H/Si0.5Ge0.5(100)-(2×1) at a coverage of one H on each dimer atom, etch step (*Ge)(*Si)(*SiH)Ge(OH) + H2O(g) → (*Si)(*SiH)Ge(OH)2 + *GeH (H2O breaking the Ge-Ge back bond), at the Ge initially bonded to O (1.81 Å), Si (2.40 Å), Si (2.47 Å) and Ge (2.45 Å), breaking its 2.45 Å bond, 1.22 nm² cell / RPBE//r2SCAN+rVV10 (remark: not checked against measurements; one random arrangement of the alloy) / reactant adsorption energy (negative if bound): -0.07 eV / energy of reaction (infinitely separated reactants to product): 1.01 eV
cubic indium oxide, Na_In, q = 0, point group C2 / DFT (r2SCAN) / interatomic distance d_Na–O from the defect Na, averaged over 6 adjacent O atoms: 2.247 Å / oxygen–oxygen bond distance in the defect centre: 1.508 Å / net μ_spin: 0 μ_B
amorphous In-Zn oxide (In:Zn = 1:1), O atom (bonded to 2 In and 2 Zn at 1.97 to 2.27 Å), defect-free, quenched sample 5 / r2SCAN with semicore states (remark: such values missed their lab check; a learned potential made the glass) / ¹⁷O quadrupole coupling C_Q (eQV_zz/h): 2.29 MHz
one indium atom adsorbed on the bare (001) face of β-phase Mo2N, unreacted with the surface / r2SCAN+rVV10 (remark: this method missed its lab check; the slab's magnetism may be an artefact) / energy released on adsorbing a free atom from vacuum (positive if exothermic): 3.14 eV
titanium diboride (P6/mmm, no. 191), vacancy-mediated migration of Os, substitutional on the Ti site, paired with V_Ti / PBEsol on r2SCAN geometries (remark: not checked against measurements; may not be converged with the cell's size) / solute–vacancy binding energy (positive = attractive): 0.93 eV
(111) face of TiN with NH filling all positions of the missing next nitrogen layer, C atom (in C6H18HfN3; bonded to 3 H and N; one of 6 alike) of the adsorbed product of the step N-H* + Hf(NMe2)4 → N-Hf(NMe2)3* + HNMe2, adsorbed at an areal density of 1.08/nm² / PBEsol ΔSCF on r2SCAN+rVV10 geometries (remark: not checked against measurements; an idealized termination; the product may have lower forms; the hole is probably overscreened in this small cell) / core-level C 1s binding-energy shift (relative to C bonded to 3 H and N in gaseous Hf(NMe2)4, a mean over 8 such atoms, after adding the adsorbate-free surface's work function): -2.57 eV
bare CoSi2(111), ending in a Si-Co-Si trilayer, ordered monolayer of the thiol C18H38S (R-SH → RS* + ½ H2, R = octadecyl), coverage 4.1 molecules nm⁻², 2 per surface cell / rev-vdW-DF2 / no. of gauche bonds in tails: 0 per cell / avg. no. of bonds to substrate: 2 per molecule / mean bonding distance between sulfur in the molecule and silicon in the surface: 2.23 Å / mean bonding distance between sulfur in the molecule and cobalt in the surface: 2.31 Å
rhodium (Fm-3m, no. 225), Al impurity on the (111) surface, Al adatom attached to the close-packed B-type step (triangular microfacet) of unreconstructed vicinal (332), terrace width 12.3 Å, one Al per 8.0 Å of step / DFT (PBEsol) / Δz above the unrelaxed step-edge atoms: -0.23 Å / signed horizontal distance from the ideal, unrelaxed step edge (downhill positive): 2.13 Å / closest Al-Rh contact: 2.43 Å
boron interstitial in amorphous ZrB2, geometry-optimized from the largest cavities, site average / RPBE on r2SCAN geometries (remark: not checked against measurements; a learned potential made the glass) / solution energy relative to bulk B: -0.31 eV
amorphous 1:1:2 indium-gallium-zinc oxide, Zn atom (with a share of the trapped electrons; neighbours O at 1.90, 2.02 and 2.09 Å; nearest metal Ga at 2.46 Å; 1.81 Å from the defect) at an O vacancy with one H 2.1 Å away (charge -1; as H on metal; the missing O was bonded to 1 Ga and 3 Zn; the metals nearest to the vacant site are Ga at 1.5 Å, Zn at 1.7 Å, Zn at 1.8 Å, Zn at 2.0 Å and Zn at 3.3 Å) / LAK on r2SCAN geometries (remark: such values missed their lab check; a learned potential made the glass; it may ionize in a larger cell; metals trap two of the electrons, and in HSE06 such forms are almost never as stable as charge +1; the sign means little, as η is near 1) / ⁶⁷Zn NMR quadrupolar coupling parameter C_Q: -21.3 MHz / EFG asymmetry parameter η: 0.94
β-gallium oxide (C2/m, no. 12), In_Ga–Ga_i center, charge +3, on the Ga site with 4 O at 1.84 to 1.87 Å and the Ga site with 6 O at 1.94 to 2.07 Å, atom: Ga with 4 O at 1.75 to 1.90 Å, part of the defect / DFT (r2SCAN) / ground-state partial charge on gallium from Bader analysis: 1.85 e
GaN(10-10) passivated with one NH2 group on every outermost Ga and one H atom on every outermost N, band of the antisymmetric N-H stretch of weakly hydrogen-bonded NH2 bonded to Ga (6 modes per cell), in-plane cell area of 1.0 nm² / r2SCAN+rVV10 (remark: not checked against measurements) / infrared intensity I_⊥ (per cell, field perpendicular to the surface plane): 0.4 km/mol
zircon (ZrSiO4), F_O–V_O center, lowest-energy configuration for each charge state / hybrid DFT (HSE06) (remark: not checked against measurements) / relaxation volume of the defect with charge +1, electron chemical potential at the VBM: -2.6 Å^3 / relaxation volume at charge +1, Fermi level at the bottom of the conduction band: 1.8 Å^3 / sensitivity of the defect formation energy to biaxial tensile strain in the (001) plane, charge state +1, electron chemical potential at the VBM: 36 meV/% / strain sensitivity of the defect formation energy under [100] uniaxial tensile stress, signed minimum over orientations (q = +1, Fermi level at VBM): -16 meV/% / max ∂E_form/∂ε for [100] uniaxial stress, tension positive, maximum taken over orientations, charge state q = +1, ε_F = VBM: 51 meV/%
ordered Hf0.5Zr0.5O2 (Pc, no. 7), C_O–Ti_Hf center, polar orthorhombic phase, Hf and Zr in alternate (001) planes, charge -2, on the O site with 2 Hf at 2.12 to 2.24 Å and 2 Zr at 2.15 to 2.26 Å, atom: Ti with 1 C at 1.88 Å and 6 O at 2.03 to 2.40 Å, part of the defect / DFT (r2SCAN) / ground-state partial charge on titanium from Bader analysis: 2.09 e
low quartz (silica), C_O–F_O center, net spin moment: 0 μB for charge +3, 1 μB for charge +2 / hybrid DFT (HSE06) (remark: one charge is never the lowest (negative U); the pair isn't bound at some charges; an unsure charge correction; such barriers missed their lab check, and real ones can be far lower) / classical h⁺ capture barrier (CCD curve crossing, q_initial = +2): 0.02 eV / Marcus barrier height for hole trapping at the defect with charge +2: 0.02 eV
Nb (Im-3m), dissolved Mn / RPBE on r2SCAN geometries (remark: the same calculation in r2SCAN missed its lab check; this route is in doubt) / equilibrium activation enthalpy of interstitial diffusion, with its most stable site as the zero of energy: 2.33 eV